According to r2SCAN, a (11̄0)-oriented surface of Zn₁₂Ge₅SiO₂₄ [P1] has a surface energy σ of 1.10 J m-2.
At the r²SCAN+rVV10 level, a (0001)-oriented surface of barium copper tin sulfide [P3₁21] (remark: may be polar) shows a surface energy σ of 0.85 J m-2.
According to r2SCAN, a (011)-oriented surface of ordered Mg₁.₅Zn₁.₅Ga₄ [Immm] has a surface energy σ of 0.69 J m-2.
According to r2SCAN, a (211)-oriented surface of SnCu₈ [I4/mmm] has a surface energy σ of 1.36 J m-2.
According to r2SCAN, a (110)-oriented surface of MoHf₇Mg₁₆O₃₂ [C2/m] has a surface energy σ of 1.15 J m-2.
At the r²SCAN+rVV10 level, a (121̄)-oriented surface of ordered GeTe₀.₇₅S₀.₂₅ [P2/c] shows a surface energy σ of 0.34 J m-2.
At the r²SCAN+rVV10 level, a (103)-oriented surface of WThSi₂ [Pnma] shows a surface energy σ of 2.00 J m-2.
At the r2SCAN level, the (10-12) surface of HfZr2C3 [P-3m1] shows a surface energy σ of 1.77 J m-2.
At the r2SCAN level, a (100)-oriented surface of zincblende zinc monoselenide [F4̄3m] shows a surface energy σ of 0.60 J m-2. When ZnSe (F-43m) is measured, the surface energy is 0.6 J/m² ((110) face, fracture energy, fracture experiments).
At the r2SCAN level, the (20-1) surface of Nb2NiGe2 [C2/m] (no spin) shows a surface energy σ of 1.71 J m-2.
According to r2SCAN, a (101)-oriented surface of AlGaAg₂Te₄ [I4̄] (another termination) has a surface energy σ of 0.34 J m-2.
According to r2SCAN, a (201)-oriented surface of rutile tin(IV) oxide [P4₂/mnm] has a surface energy σ of 1.77 J m-2.
According to r2SCAN, the (101) surface of Mg3Ga3N5 [P-1] (remark: perhaps lowered by a distortion) has a surface energy σ of 1.32 J m-2.
At the r2SCAN level, the (01-15) surface of Y2Zn2Te [R-3m] shows a surface energy σ of 0.85 J m-2.
At the PBEsol level, a (012)-oriented surface of CoZr₂P [P2₁/m] (non-spin-polarized) shows a surface energy σ of 1.75 J m-2.
At the r²SCAN+rVV10 level, a (211̄)-oriented surface of In₂Zn₃Te₆ [C2] shows a surface energy σ of 0.47 J m-2.